Computed values

transition-state theory on r2SCAN+rVV10 run on amorphous SiO2 with 4.1 OH per nm², reaction O-H* + O-AlMe2* → (O)2AlMe* + CH4 (later ligand exchange; following O-H* + AlMe3 → O-AlMe2* + CH4; the grafted Al is bonded to one O and one OH of the surface), 1.45 nm² cell (remark: this method missed its lab check on barriers; a higher saddle may lie on the way; one patch of a glass that a learned potential made) finished: log10 of the rate constant in s⁻¹ at 100 °C = 5.7, log10 of the rate constant in s⁻¹ at 200 °C = 7.1, log10 of the rate constant in s⁻¹ at 300 °C = 8.0, log10 of the rate constant in s⁻¹ at 400 °C = 8.7